| Compound | Symmetry | Theory | Remark | Highest optical phonon frequency at Γ [1/cm] |
|---|---|---|---|---|
| CaAgBi | F-43m | vdW-DF-cx | without LO-TO splitting | 172 |